- YTiSi2O7 (C2): r2SCAN+U μ_Ti 0.72 Bohr magnetons
- FrUZrTe5 (Pmma): r2SCAN+rVV10 μ_U 2.32 Bohr magnetons, μ_Zr 0.08 Bohr magnetons
- Mg2Co3P (R-3m): r²SCAN reflectance at a wavelength of 450 nm 52 %, reflectance at a wavelength of 550 nm 60 %, reflectance at a wavelength of 633 nm 63 %, reflectance at a wavelength of 650 nm 63 %
- Ca2CuWO6 (P21/c): r2SCAN+U distance between the nearest tungsten and oxygen atoms 1.91 Å, distance between the nearest copper and oxygen atoms 1.93 Å, distance between the nearest calcium and oxygen atoms 2.32 Å
- FrPt2Te3 (R-3m): r2SCAN+rVV10 E_hull 0.0 meV atom⁻¹, crystallographic density D_x 8.30 g cm⁻³, ΔH_f (incl. SOC) -0.631 eV atom⁻¹
- La2AuAl2 (C2/m): r²SCAN N(E_F) with SOC 0.78 per eV per atom
- Na2AgNbS4 (I-42m): r2SCAN shifted to the HSE06 gap zero-frequency electronic refractive index 2.51, electronic dielectric constant 6.28, 589 nm refractive index 2.79, optical birefringence (λ → ∞) 0.141, birefringence Δn at 589 nm 0.089, energy at which direct absorption first reaches 1 per micrometre 2.44 eV
- Rb3Na2TlBi2 (P3m1): r2SCAN+rVV10 energy offset between the first and second valence bands 0.61 eV